Simulation summary

Formula  Space group  Case  Method  Result
GeSi7  Cm, #8  in the SnSi7 lattice  PBEsol  mean NN distance 2.399 Å; mean bond length between the Ge site and its 4 nearest neighbours 2.438 Å
Mg3Cd5O8  Pm, #6  in the Mg3Zn5O8 lattice  LDA  mean NN distance 1.982 Å; mean bond length between the Cd site and its 4 nearest neighbours 2.141 Å
TiMoIr3Co3  P-4m2, #115  (001) in-plane biaxial strain of +2%, no out-of-plane cell relaxation  PBEsol  mean NN distance 2.621 Å; shortest Ir–X distance (X in the first shell) 2.612 Å; distance from Ir to its farthest first-shell neighbor 2.684 Å
ZrSnS4  -  sheet, +0.5% in-plane biaxial strain  PBE  mean NN distance 2.578 Å; thickness excluding van der Waals radii 2.918 Å; shortest S–X distance (X in the first shell) 2.572 Å; distance from S to its farthest first-shell neighbor 2.655 Å
CoAg2Cu  P2/m, #10  in the CoNi2Cu lattice  PBEsol  mean NN distance 2.440 Å; mean bond length between the Ag site and its 12 nearest neighbours 2.466 Å
Ga3Te2Se  -  sheet, +3% in-plane biaxial strain  PBE  mean NN distance 2.565 Å; thickness excluding van der Waals radii 5.174 Å; shortest Se–X distance (X in the first shell) 2.500 Å; distance from Se to its farthest first-shell neighbor 2.592 Å
SnGe  Imm2, #44  (100) in-plane biaxial strain of +2.4%, no out-of-plane cell relaxation  PBEsol  mean NN distance 2.651 Å; shortest Ge–X distance (X in the first shell) 2.564 Å; distance from Ge to its farthest first-shell neighbor 2.697 Å
LaY3Pt4Bi4  Cm, #8  (001) in-plane biaxial strain of +2.4%, no out-of-plane cell relaxation  PBEsol  mean NN distance 2.902 Å; shortest La–X distance (X in the first shell) 2.991 Å; distance from La to its farthest first-shell neighbor 3.024 Å
GeSi2O6  C2, #5  uniaxial strain ∥ [001]: +1.6%, transverse dimensions constant  PBEsol  mean NN distance 1.650 Å; shortest Si–X distance (X in the first shell) 1.633 Å; distance from Si to its farthest first-shell neighbor 1.643 Å
K4P3I3  Cm, #8  in the K4P3Br3 lattice  PBE  mean NN distance 2.914 Å; mean bond length between the I site and its 4 nearest neighbours 3.422 Å
InScN2  C2/m, #12  in the YScN2 lattice  PBE  mean NN distance 2.329 Å; mean bond length between the In site and its 6 nearest neighbours 2.390 Å
Sc2In2Al3N7  Cm, #8  (001) in-plane biaxial strain of -2.25%, no out-of-plane cell relaxation  PBEsol  mean NN distance 2.031 Å; shortest In–X distance (X in the first shell) 2.167 Å; distance from In to its farthest first-shell neighbor 2.320 Å
AlBNP  P3m1, #156  in the GaBNP lattice  r2SCAN+rVV10  mean NN distance 2.031 Å; mean bond length between the Al site and its 9 nearest neighbours 2.603 Å
GeBi4Te7  P-3m1, #164  (0001) in-plane biaxial strain of +3%, no out-of-plane cell relaxation  rev-vdW-DF2  mean NN distance 3.123 Å; shortest Ge–X distance (X in the first shell) 3.084 Å; distance from Ge to its farthest first-shell neighbor 3.084 Å
HfTi3O8  P2, #3  (001) in-plane biaxial strain of +3%, no out-of-plane cell relaxation  r2SCAN  mean NN distance 1.923 Å; shortest O–X distance (X in the first shell) 1.876 Å; distance from O to its farthest first-shell neighbor 2.236 Å
HfZrN2  R-3m  -2.25% biaxial strain in the (0001) plane, other dimensions held  PBEsol  mean NN distance 2.213 Å; shortest N–X distance (X in the first shell) 2.197 Å; distance from N to its farthest first-shell neighbor 2.260 Å
Ga2OTeI2  Pmm2, #25  in the Cr2OTeI2 lattice  r2SCAN+rVV10  mean NN distance 2.537 Å; average first-shell bond length around the Ga site 2.486 Å
In3Ga2Sb5  R3m, #160  (0001) in-plane biaxial strain of +1.5%, no out-of-plane cell relaxation  PBEsol  mean NN distance 2.743 Å; shortest In–X distance (X in the first shell) 2.814 Å; distance from In to its farthest first-shell neighbor 2.839 Å
SiSn  Cm, #8  uniaxial strain ∥ [010]: -3%, transverse dimensions constant  PBEsol  mean NN distance 2.461 Å; shortest Si–X distance (X in the first shell) 2.333 Å; distance from Si to its farthest first-shell neighbor 2.583 Å
LaCu4Ni  Cmmm  -3% biaxial strain in the (001) plane, other dimensions held  PBEsol  mean NN distance 2.511 Å; shortest Cu–X distance (X in the first shell) 2.441 Å; distance from Cu to its farthest first-shell neighbor 2.466 Å
Pb2CGe  R3m, #160  shear strain of +3.6% between the [0001] and [1-100] directions  PBEsol  mean NN distance 2.405 Å; shortest Pb–X distance (X in the first shell) 2.278 Å; distance from Pb to its farthest first-shell neighbor 2.433 Å
BaSrHf2O6  P4/mmm  +1.2% shear strain between [110] and [001]  r2SCAN  mean NN distance 2.228 Å; shortest Hf–X distance (X in the first shell) 2.040 Å; distance from Hf to its farthest first-shell neighbor 2.094 Å
SiWO4  Cmmm  on the lattice of SiGeO4  LDA  mean NN distance 1.725 Å; mean bond length between the W site and its 6 nearest neighbours 1.944 Å
MnRuAs  P-62m, #189  (0001) in-plane biaxial strain of -3%, no out-of-plane cell relaxation  PBE  mean NN distance 2.459 Å; shortest Ru–X distance (X in the first shell) 2.386 Å; distance from Ru to its farthest first-shell neighbor 2.433 Å